r2SCAN run on InGaZnO4 (amorphous, low density, 5.53 g/cm³), O atom (bonded to 3 In and 1 Zn; 3.37 Å from the defect) at interstitial H (charge -1; as H on metal; nearest metals Zn at 1.7 Å, In at 1.9 Å, Zn at 3.0 Å, Ga at 3.3 Å and Ga at 3.5 Å) (remark: not checked against measurements; a learned potential made the glass; usually not the lowest form at this charge; without the cell's charged background, about 0.2 eV higher per unit of positive charge; with the core hole its sign may differ) finished: initial-state O 1s core-level binding energy shift relative to the O average in the defect-free film = 0.01 eV, defect-induced initial-state shift in the O 1s binding energy of the same atom = -0.23 eV
r2SCAN with semicore states run on amorphous mixed oxide of indium, gallium and zinc in the atomic proportions 5:1:6, Zn atom (bonded to 5 O at 1.98 to 2.38 Å), defect-free, quenched sample 1 (remark: such values missed their lab check; a learned potential made the glass) finished: ⁶⁷Zn quadrupolar coupling constant C_Q = 18.5 MHz
ωB97X-D3(BJ) run on gaseous RuCpF finished: dipole moment μ = 4.00 D
HSE06 run on hafnium oxide (HfO2) (space group Pca2_1, #29), Hf-site Al neighboring O-site N, in its lowest form at each charge (remark: the supercell may bias an open shell's anisotropy; not checked against measurements) finished: lowest principal value of the elastic dipole tensor for q = +1, EF = E_VBM (positive = expansive) = 0.3 eV, second-largest principal value of the elastic dipole tensor Pij at q = +1 with the Fermi level at the valence band edge (positive sign for expansion) = 1.6 eV, largest principal value of the elastic dipole tensor in charge state +1 with the Fermi level at the VBM (positive for lattice expansion) = 4.2 eV
TASK run on missing Si atom close to the HfO2/Si(001) heterointerface, 1.7 Å into the Si from interface 1, the upper (001) face of Si against HfO2, at a site bonded to 4 Si (remark: one site in one model; one charge is only metastable; includes a wider rearrangement of the stack; not converged with the cell's size; the same calculation in HSE06 missed its lab check) finished: energy of the +2/+1 charge transition level above the valence-band maximum of silicon = -0.22 eV, energy of the +1/0 charge transition level above the valence-band maximum of silicon = 1.17 eV
HSE06 ΔSCF on r2SCAN geometries run on a-GaZnO (Ga:Zn = 2:1), nearest metal to an H on metal at an O vacancy holding one H (charge +1) (remark: not checked against measurements; a learned potential made the glass; without the cell's charged background, about 0.2 eV higher per unit of positive charge; some sites include a lasting rearrangement of the glass) finished: site-averaged Ga 2p CLS (6 Ga sites, site BE minus mean Ga BE in the defect-free film) = -0.12 eV, lower end of the range of Ga 2p binding-energy shifts ΔEb at 6 Ga sites (zero at the Ga mean of the film without defects) = -1.06 eV, Ga 2p BE shift vs. the defect-free film's Ga mean (highest of 6 sites occupied by Ga) = 0.51 eV
transition-state theory on rev-vdW-DF2//r2SCAN+rVV10 run on a-SiO2 (4.1 OH/nm²), reaction O-H* + Mo(C6H6)2 → O-Mo(C6H6)(C6H6·H)* at a full inhibitor layer of acetic acid (bound by AcOH + OH* → C2H3O2* + H2O; 3.4 per nm²), less one molecule per cell,, 1.45 nm² cell, gas at 10 Pa (remark: not checked against measurements; a spectator ligand has slipped on or left its metal; a structure isn't fully relaxed; an unconfirmed saddle; one patch of a glass that a learned potential made; the product can fall back, so it assumes a further step that takes 1 s; the slab has a lower form; with estimated vibrations) finished: common logarithm of the net per-site reaction rate in s⁻¹ at 150 °C, competition from other reactions ignored = -21.2, common logarithm of the net per-site reaction rate in s⁻¹ at 250 °C, competition from other reactions ignored = -19.8, common logarithm of the net per-site reaction rate in s⁻¹ at 350 °C, competition from other reactions ignored = -18.9
rev-vdW-DF2 with HSE06 band edges run on t-zirconia, Zr-site Pd, with the pure elements as reservoirs (remark: not checked against measurements) finished: ΔHf (EF = E_VBM + Eg/2) = 10.47 eV, equilibrium charge state for a mid-gap Fermi level = -2 e
r2SCAN+rVV10 on rev-vdW-DF2 geometries run on clean Ru(0001), ordered monolayer of the thiol C8H18S (R-SH → RS* + ½ H2, R = octyl), 5.29 molecules per nm², 1 per cell (remark: not checked against measurements) finished: SAM formation energy per molecule vs the unfunctionalized surface and gas-phase precursor (negative if exothermic) = -2.87 eV, surface work function prior to functionalisation = 5.17 eV
RPBE on rescaled r2SCAN geometries run on tungsten mononitride (WN) (space group Pm-3m, #221), F in an interstitial position, F takes a site of N and pushes that atom out, under 1 bar of F2, if no compound forms (remark: not checked against measurements; the lowest interstitial has a host atom off its site, which may take a high barrier to reach; in the undisturbed crystal it would dissolve less, bind to vacancies much more strongly and perhaps move faster; beyond the dilute limit, so only a formal value) finished: base-10 logarithm of the solid solubility of fluorine at 100 °C in atoms per matrix atom = 0.2, base-10 logarithm of the solid solubility of fluorine at 400 °C in atoms per matrix atom = -1.7
B2GP-PLYP-D3(BJ)//ωB97X-D3(BJ) run on gaseous AlMe3(OH2), name: aquatrimethylaluminium (remark: not checked against measurements) finished: IE_v = 9.10 eV, first adiabatic ionization energy = 7.98 eV
LDA run on yttrium-doped tetragonal HfO2 (space group P42/nmc) with Y on 6.25% of its cation sites and compensating vacancies on 1.56% of its O sites, clamped to the polar phase's (111) plane at -1% biaxial strain, in its own lowest orientation, one quasi-random Hf30Y2O63 cell (remark: not checked against measurements; the tetragonal cell is distorted, and is tetragonal only on average) finished: shortest lattice parameter of the pseudocubic cell = 5.031 Å, intermediate-length cell edge in the pseudocubic setting = 5.037 Å, longest pseudocubic lattice parameter = 5.076 Å
ωB97M-V//ωB97X-D3(BJ) run on gas-phase dissociative ionization e⁻ + SnMe3Br → SnMe3⁺ + Br + 2 e⁻ (remark: not checked against measurements) finished: thermochemical threshold Eth(0 K) = 9.95 eV
rev-vdW-DF2//r2SCAN+rVV10 run on Mo(110) whose terrace holds 3.6 I atoms per nm², etch step *MoI2 + *I → MoI3(g) (the Mo is an adatom, and takes I from the terrace), 1.12 nm² cell (remark: not checked against measurements; a higher saddle may lie on the way; another form of the site takes a further ligand with no barrier) finished: energy barrier = 0.24 eV, reverse reaction barrier with the products still adsorbed = 0.25 eV
HSE06 ΔSCF on r2SCAN geometries run on c-silicon, substitutional In neighboring substitutional Sb, charge 0, atom: In with 3 Si at 2.50 Å and 1 Sb at 2.74 Å, part of the defect (remark: such values missed their lab check, which had only other elements; one k-point can split like atoms by about 0.3 eV) finished: In 3d binding energy minus that of indium substituting for silicon in charge state -1 = 0.60 eV
PBEsol run on ruthenium aluminide (RuAl) (space group Pm-3m, #221), step along [011] on the Al-terminated (100) surface, unreconstructed, one layer high, from the vicinal (3 -1 1) surface with terraces 6.3 Å wide, lowest-energy edge termination in PBEsol at midway chemical potentials, whose least coordinated atom is Al with 6 neighbours, stoichiometric, for the Al atom with 9 neighbours within 3.09 Å finished: outward relaxation perpendicular to the vicinal surface relative to the bulk-terminated position = -0.15 Å, average bond length change relative to bulk = -1.4 %
r2SCAN+rVV10 on r2SCAN geometries run on an extra Al atom in amorphous WO3, charge +3, mean over cells (remark: not checked against measurements; a learned potential made the glass; a lower path may be missing) finished: activation barrier for moving 10 Å from the ground-state site = 2.72 eV
r2SCAN run on a-InZnO (In:Zn = 1:1), O atom (bonded to 3 In and 1 Zn; to 4 In and 1 Zn without the defect; 3.10 Å from the defect) at an O vacancy (charge +2; the missing O was bonded to 4 In; nearest metals In at 1.8 Å, In at 2.3 Å, In at 2.7 Å, In at 2.7 Å and In at 3.4 Å) (remark: such values missed their lab check; a learned potential made the glass; the structure isn't a minimum in HSE06; includes a lasting rearrangement of the glass) finished: oxygen-17 quadrupolar coupling C_Q = 5.21 MHz, asymmetry parameter η of the electric field gradient tensor = 0.48
r2SCAN run on TaMoN (tantalum molybdenum nitride) (space group P4/nmm, #129) (remark: not checked against measurements; the lattice has imaginary phonons at 295 K in one or more functionals) finished: total Fermi surface area, summed over both spins = 23.2 Å⁻², average carrier speed at the Fermi level = 8.22 ×10⁵ m/s, N(EF) = 0.231 states/(eV atom)
PBE0-D3(BJ) on r2SCAN+rVV10 geometries run on amorphous-phase Al2O3, reaction Al-O + HF → Al-F + H-O of one molecule with one Al-O bond, at one 1.91 Å bond picked as typical, with the attacked Al bonded to 5 O, and the leaving O to 4 Al at angles of 91°, 92° and 156° to the bond (remark: the same calculation in r2SCAN+rVV10 missed its lab check on reaction energies; a learned potential made the glass; the search is unsure in glasses with a metal; the molecule splits at another bond first; the attacked bond doesn't fully break) finished: reaction energy relative to the gas-phase molecule and the pristine glass (negative = exothermic) = 0.32 eV
RPBE//rev-vdW-DF2 run on Al(C2H5)2Cl* on Al-terminated θ-CuAl2(001) (remark: the same calculation in rev-vdW-DF2 missed its lab check) finished: adsorption energy E_ads (negative = bound) = -0.50 eV, E_f (vs. Al(s), CH4(g), HCl(g), H2(g)) = 1.64 eV
scalar-relativistic r2SCAN run on neutral Be atom interacting with a neutral Cs atom in vacuum, lowest electronic state found, positive if the Cs end is positive finished: μ at 0.9 Å separation = 1.39 D, μ at 1 Å separation = 1.95 D, μ at 1.1 Å separation = 2.54 D, μ at 1.2 Å separation = 3.18 D, μ at 1.3 Å separation = 3.82 D, μ at 1.4 Å separation = 4.41 D
ωB97M-V/C-PCM//B3LYP-D4 run on the aqueous reaction HF + Ga(OH)2(OGa(OH)2(H2O))(H2O) → GaF(OH)2(H2O) + Ga(OH)3(H2O), undissociated molecules at 1 mol/L in pure water, no explicit solvent (remark: checked against only a few measurements) finished: ΔG at 25 °C = 6.8 kJ mol⁻¹
scalar-relativistic Hartree-Fock run on neutral Ir atom interacting with a second neutral Ir atom in vacuum, lowest electronic state found, head-on collision, by centre-of-mass energy (remark: not checked against measurements; lacks spin-orbit coupling, which matters here) finished: classical turning point at 1 eV = 2.076 Å, classical turning point at 3 eV = 1.942 Å, classical turning point at 10 eV = 1.727 Å, classical turning point at 30 eV = 1.481 Å, classical turning point at 100 eV = 1.231 Å, classical turning point at 300 eV = 1.007 Å
PBE0-D3(BJ) run on the gas-phase reaction InMe3(py) → InMe3 + pyridine, py: pyridine (remark: this method missed its lab check) finished: DH_298 (bond dissociation enthalpy) = 68.5 kJ mol⁻¹, reaction entropy at 298 K and 1 bar = 154 J/(mol K)
rev-vdW-DF2 run on Si-terminated MoSi2(10-11) slab (hexagonal bulk structure) with MoO2Br2 adsorbed finished: ΔZPVE on adsorption = 0.02 eV, Bader charge on the adsorbate (net) = -2.22 e, ΔΦ_ads at an area of 1.07 nm² per adsorbate = -0.02 eV, harmonic ν_max of the adsorbate = 611 cm⁻¹
HSE06 on r2SCAN geometries run on amorphous mixed oxide of indium, gallium and zinc in the atomic proportions 1:3:2, O atom (bonded to 1 In and 2 Zn; 2.52 Å from the defect) at interstitial H (charge -1; as H on metal; nearest metals Ga at 1.5 Å, Zn at 2.5 Å, In at 2.5 Å, Ga at 3.0 Å and Zn at 3.4 Å) (remark: such values missed their lab check; a learned potential made the glass; usually not the lowest form at this charge) finished: oxygen-17 quadrupolar coupling C_Q = 5.44 MHz
r2SCAN-D4//ωB97X-D3(BJ) run on the gas-phase dissociative ionization e⁻ + SnCl2(NHMe2) → SnCl(NHMe2)⁺ + Cl + 2 e⁻ (remark: not checked against measurements) finished: thermochemical threshold Eth(0 K) = 10.24 eV
LAK + Boltzmann transport with a constant relaxation time run on La-Ru-Pb compound La5RuPb3 (space group P6_3/mcm, #193), r2SCAN structure (remark: the same calculation in r2SCAN missed its lab check on Hall coefficients for a constant mean free path; the mean Hall coefficient's sign depends on the scattering that is assumed; so anisotropic that a polycrystal's value can lie far from the mean) finished: ordinary low-field Hall coefficient RH for B ∥ a at 295 K (negative for electrons) = -4.58 ×10⁻¹⁰ m³/C, initial slope dρ_H/dB of the ordinary Hall resistivity at 295 K for B ∥ c (negative if electron-like) = 2.37 ×10⁻¹⁰ m³/C, orientationally averaged weak-field ordinary Hall coefficient at 295 K = -2.26 ×10⁻¹⁰ m³/C
scalar-relativistic Hartree-Fock run on neutral Rb atom interacting with a neutral Lu atom in vacuum, lowest electronic state found, classical scattering by the repulsive part of the potential, by centre-of-mass energy (remark: not checked against measurements) finished: σMT(E = 100 eV) = 5.34 Å², σMT(E = 300 eV) = 3.24 Å², σMT(E = 1000 eV) = 1.78 Å², σMT(E = 3000 eV) = 0.989 Å²
r2SCAN run on dinickel silicide (Ni2Si) (space group Pnma, #62), Ni self-interstitial (remark: not checked against measurements) finished: ΔVm (b axis) = 0.1 Å^3, Vineyard attempt frequency along b = 1.7 THz, magnitude of the imaginary frequency at the saddle point along b = 2.0 THz
r2SCAN+rVV10 run on Hf on Se's site in free-standing monolayer 1T-HfSe2 (remark: such values missed their lab check) finished: (2+/+) thermodynamic transition level above the valence band edge = 0.34 eV, (2+/+) thermodynamic transition level below the conduction band edge = 0.61 eV, (+2/+1) transition level referenced to vacuum = -5.55 eV, (-/2-) thermodynamic transition level above the valence band edge = 1.40 eV, (-/2-) thermodynamic transition level below the conduction band edge = -0.45 eV, (-1/-2) transition level referenced to vacuum = -4.50 eV